DFT results

## amorphous InGaZnO4 of low density (5.53 g/cm³), O atom (bonded to 1 In and 2 Ga; 2.70 Å from the defect) at an O vacancy (charge 0; the missing O was bonded to 2 In and 1 Ga; nearest metals Ga at 1.8 Å, In at 1.8 Å, In at 2.7 Å, Ga at 2.9 Å and Zn at 3.3 Å)
r2SCAN results
remark: not checked against measurements; a learned potential made the glass; with the core hole its sign may differ
initial-state oxygen 1s core-electron binding energy minus its mean value in the film without defects: 0.01 eV
O 1s BE shift (initial state only, same atom, defective minus pristine): 0.35 eV